| crystal | case | method | remark | potential energy change ΔV at 174.6 fs along the trajectory [eV] | potential energy change ΔV at 376.8 fs along the trajectory [eV] |
|---|---|---|---|---|---|
| hydroxylated monoclinic HfO2(001), with 7.6 bridging OH per nm², after adding 7.6 HF per nm² | one impact of a neutral 50 eV Ar atom, incident along the normal, aimed at a point 0.1 Å from the highest Hf atom, on a line that passes 0.70 Å from F at the top and 1.99 Å from H at the top, slab at 0 K, depths below the host's highest atom, negative above it | r2SCAN molecular dynamics | the total energy wasn't well conserved; one trajectory, not a mean | 20.88 | 17.66 |